At the TASK level, monoclinic Al$_{4}$GeO$_{8}$ in C2/m shows a hole mass (harmonic mean over directions) of 4.687 m_e.